{"formula": "hydroxylated m-HfO₂(1̄11) with 2.3 terminal OH, 2.3 bridging OH and 2.3 H₂O per nm²", "case": "surface Hf atom (bonded to 6 O, and to Cl of the adsorbate; 2.0 Å below the adsorbate-free surface's top heavy atom) beside intact adsorbed HfCl4, surface coverage 0.76 nm⁻²", "xc": "r2SCAN ΔSCF on r2SCAN+rVV10 geometries", "remark": "its lab check passed, but had no case like this; its calibration, in a metal, may not carry over; a bond of the surface opens; less sure for a transition metal in a compound", "core-level Hf 4f7/2 binding energy (from the vacuum level of the adsorbate-free surface, calibrated to one measured line) [eV]": 21.20}